monoclinic MgP$_{2}$O$_{6}$ [C2/m, monoclinic], on the lattice of MgAs2O6 / HSE / theoretical band gap: 6.3 eV
Zr3InB [Pm-3m] / HSE / theoretical band gap: 0.0 eV
MgGeP2 [I-42d] / HSEsol / theoretical band gap: 2.0 eV [expt.: MgGeP2 (sphalerite, F-43m): band gap 2.0 eV]
orthorhombic AgSbSe$_{2}$S [Cmc2$_{1}$, orthorhombic] / GGA-PBEsol / theoretical band gap: 0.0 eV
rhombohedral Cd$_{2}$Zn$_{3}$SSe$_{4}$ [R3m, rhombohedral], -3% biaxial strain in the (11-20) plane / TASK / theoretical band gap: 2.3 eV
CuGaSSe [I212121], on the lattice of CuInSSe / PBE0 / theoretical band gap: 1.8 eV [expt.: unstrained CuGaSSe (I-42d): optical gap 1.92 eV (absorption)]
rhombohedral ZnMnF$_{6}$ [R-3, rhombohedral], on the lattice of ZnIrF6 / MVS / theoretical band gap: 2.4 eV
HfTiO [P3m1], on the lattice of HfZrO / r2SCAN+rVV10 / theoretical band gap: 0.0 eV
orthorhombic Mg$_{2}$PdO$_{4}$ [Cmmm, orthorhombic] / r²SCAN / theoretical band gap: 2.0 eV
C15 TiCo$_{2}$ [Fd-3m, cubic], +1% biaxial strain in the (110) plane / HSE12 / theoretical band gap: 0.0 eV
triclinic LuMoO$_{4}$Br [P-1, triclinic], -0.8% uniaxial strain along [001] / DD-RSH-CAM+SOC / theoretical band gap: 4.2 eV
trigonal BaFeZnF$_{6}$ [P312, trigonal] / GGA-PBEsol (remark: doubtful: the gap is so narrow that the bands may be crossed or inverted) / theoretical band gap: 0.1 eV
In4AlPAs4 [Imm2], at 3 GPa / MS-PBEl / theoretical band gap: 0.7 eV
monoclinic Mg$_{4}$TaNbN$_{6}$ [Cm, monoclinic], +1.6% biaxial strain in the (100) plane / r2SCANh / theoretical band gap: 3.9 eV
tetragonal Bi$_{2}$O$_{2}$Se [I4/mmm, tetragonal], +3% biaxial strain in the (110) plane / GGA-PBEsol / theoretical band gap: 0.3 eV
Ca2N2F [C2/c], on the lattice of Ba2N2F / HSE / theoretical band gap: 0.0 eV